DFT results

Compound	Method	Magnetic moment per atom [μB per atom]
ZnCaSi2O6 clinopyroxene	HSE06	0.00